compound  space group  system  method  result  lab value
Ir3 La1 Pt1 Y1  R-3m  -  r2SCAN  density 14.84 g/cm³; energy above competing phases 43 meV/atom; cohesive energy 6.73 eV/atom; states at Fermi level 0.66 per eV per atom  -
Ge1 Ru1 U1  Pnma  without spin polarization  r2SCAN  density 12.17 g/cm³; cohesive energy 5.64 eV/atom; states at Fermi level 1.499 per eV per atom  -
Mn1 Sb2 V1  P-3m1  -  r2SCAN+rVV10  density 6.94 g/cm³; energy above competing phases 47 meV/atom; cohesive energy 3.71 eV/atom; states at Fermi level 0.53 per eV per atom  -
Be1 Gd1 Ni8 Si4  I4/mcm  -  r2SCAN  density 7.53 g/cm³; cohesive energy 5.17 eV/atom; states at Fermi level 0.63 per eV per atom  -
B6 Ba1  Pm-3m  -  r2SCAN  density 4.32 g/cm³; cohesive energy 6.10 eV/atom; states at Fermi level 0.01 per eV per atom  density = 4.26 g/cm³ (CaB6 type)
F2 Ni9 O8  R-3m  -  r2SCAN+U  density 6.33 g/cm³  -
BaAl4  I4/mmm  -  r2SCAN+rVV10  density 3.48 g/cm³; energy above competing phases -104 meV/atom; cohesive energy 3.73 eV/atom; states at Fermi level 0.23 per eV per atom  density = 3.54 g/cm³ (X-ray density)
BiAuI4  P2/m  -  PBE  density 5.73 g/cm³; energy above competing phases 127 meV/atom; cohesive energy 2.02 eV/atom  -
Ni3 Y2 Zn14  R-3m  -  r2SCAN  density 7.55 g/cm³; energy above competing phases -40 meV/atom; cohesive energy 2.60 eV/atom; states at Fermi level 0.37 per eV per atom  -
Br3 Cs1 Ga1  Fm-3m  -  r2SCAN+rVV10  density 4.53 g/cm³; energy above competing phases 91 meV/atom; cohesive energy 2.98 eV/atom  -
B2 Co1 Ge1 O6  R-3  -  r2SCAN+U  density 4.73 g/cm³; energy above competing phases 9 meV/atom  -
Cr3 F9 K1  C2/c  -  r2SCAN+U  density 3.59 g/cm³; energy above competing phases -3 meV/atom  -
H4 Na1 Pt3  Pm-3n  -  r2SCAN  density 13.27 g/cm³; energy above competing phases 193 meV/atom; cohesive energy 3.48 eV/atom; states at Fermi level 0.19 per eV per atom  -
Sc2PtSn  P21/m  -  r2SCAN  density 8.06 g/cm³; energy above competing phases -16 meV/atom; cohesive energy 5.29 eV/atom; states at Fermi level 0.19 per eV per atom  -
Cu3 Ge1 O5  P-1  -  r2SCAN  density 6.10 g/cm³; energy above competing phases 129 meV/atom; cohesive energy 4.29 eV/atom; states at Fermi level 0.04 per eV per atom  -
Fe6 Mn6 Si5  I4/mmm  -  PBE  density 6.55 g/cm³; energy above competing phases 357 meV/atom; cohesive energy 4.47 eV/atom; states at Fermi level 0.66 per eV per atom  -
Al1 Cr2 O6 V1  R3  -  r2SCAN+U  density 4.84 g/cm³; energy above competing phases 21 meV/atom  -
Cr1 Li1 O4 Sn1  Imma  -  r2SCAN+U  density 5.10 g/cm³; energy above competing phases 32 meV/atom  -
Cs2 P2 Pt1  Cmcm  -  r2SCAN  density 5.37 g/cm³; cohesive energy 3.45 eV/atom  -
Cl4 O4 S3  P1  -  rev-vdW-DF2  density 1.87 g/cm³  -
Ga2 In2 Mg1 Mn6 Sn2  P6/mmm  -  r2SCAN  density 6.71 g/cm³; cohesive energy 3.01 eV/atom; states at Fermi level 0.686 per eV per atom  -
LiLuPtGa  F-43m  -  r2SCAN  density 11.02 g/cm³; energy above competing phases 57 meV/atom; cohesive energy 4.46 eV/atom; states at Fermi level 0.63 per eV per atom  -
Ca3 H2 Si1  Cmcm  -  r2SCAN+rVV10  density 2.08 g/cm³; energy above competing phases 27 meV/atom; cohesive energy 3.29 eV/atom  -
Al2 Mn1 O4  Imma  -  r2SCAN+U+rVV10  density 4.19 g/cm³  Al2 Mn1 O4 (spinel, Fd-3m): density = 4.04 g/cm³ (X-ray density)
Bi2 Fe2 O9 Sr3  Imm2  -  r2SCAN+rVV10  density 6.63 g/cm³; energy above competing phases 43 meV/atom; cohesive energy 5.07 eV/atom; states at Fermi level 0.14 per eV per atom  -
LiMn6Sn6  P6/mmm  -  r2SCAN  density 6.91 g/cm³; energy above competing phases 18 meV/atom; cohesive energy 3.20 eV/atom; states at Fermi level 0.59 per eV per atom  -
Hg1 I5 K1 Tl2  Cmc2_1  -  r2SCAN+rVV10  density 5.64 g/cm³; energy above competing phases 55 meV/atom; cohesive energy 2.29 eV/atom  -
F5 K2 Mo1  P4/mmm  -  r2SCAN+U  density 2.95 g/cm³; energy above competing phases 65 meV/atom  -
Fe2 H6 Hf1 Zr1  Amm2  -  r2SCAN  density 8.14 g/cm³; energy above competing phases 50 meV/atom; cohesive energy 3.88 eV/atom; states at Fermi level 0.24 per eV per atom  -
K2Ti5O8N2  C2/m  -  r2SCAN+rVV10  density 3.68 g/cm³; cohesive energy 6.21 eV/atom  -
Be3 Fe1  P6_3/mmc  -  r2SCAN  density 4.02 g/cm³; cohesive energy 4.11 eV/atom; states at Fermi level 0.204 per eV per atom  -
Br2 Cl2 Ga1 Na1  Fmm2  -  r2SCAN+rVV10  density 3.11 g/cm³; cohesive energy 3.07 eV/atom  -